Calculated properties

SrYCuSe2S in Cmcm by HSE06 with spin–orbit coupling -> thermopower of the undoped material at 900 K assuming DOS-proportional scattering -851 μV K⁻¹
Sb₁₀Se₃ in No. 166 by r2SCAN+rVV10 -> first moment of the normalized antimony partial phonon density of states 102 cm^-1, first moment of the normalized selenium partial phonon density of states 105 cm^-1